Simulation summary

formula & space group & system & method & result \\
\hline
Ba$_4$Ag$_2$N & - & thin film exposing the (010) face, about 12 Å thick (on the ordered crystal's own axes), with Pb for the outermost Ba & HSE06 & density of electronic states g(E) within roughly 0.2 eV on either side of the Fermi level 0.527 states/eV per atom \\
LaYAgZn & F-43m & (110) surface, 7.7 Å film & HSEsol & density of electronic states g(E) within roughly 0.2 eV on either side of the Fermi level 0.880 states/eV per atom \\
ScVB4 & - & (11-20) film, about 8 Å thick, with Ti for the outermost Sc & PBEsol & density of electronic states g(E) within roughly 0.2 eV on either side of the Fermi level 0.541 states/eV per atom \\
Co$_2$PtNiAl$_2$ & #99 & (110) slab, 3.9 Å film & vdW-DF2 & density of electronic states g(E) within roughly 0.2 eV on either side of the Fermi level 0.999 states/eV per atom; near-E$_F$ spin polarization -38.33 %; largest atomic spin magnetic moment 1.377 μ_B \\